First-principles data

Compound	System	Theory	Remark	Increase in potential energy at t = 31.4 fs [eV]	Increase in potential energy at t = 36.7 fs [eV]	Increase in potential energy at t = 59.6 fs [eV]	Increase in potential energy at t = 69.5 fs [eV]	Increase in potential energy at t = 237.8 fs [eV]	Increase in potential energy at t = 360.8 fs [eV]
Si(100)-(2×1), with one F on each dimer atom	one impact of a neutral 35 eV Ar atom, incident along the normal, on a line that passes 1.31 Å from Si 2.5 Å below the top and 0.63 Å from Si 3.9 Å below the top, slab at 0 K, depths below the host's highest atom, negative above it	r²SCAN molecular dynamics	one trajectory, not a mean	2.10	4.85	18.33	14.59	16.80	13.08